Computed values

| formula | space group | method | calculated lowest direct bandgap [eV] |
|---|---|---|---|
| Nb2Se5 | Pmmn | HISS | 1.511 |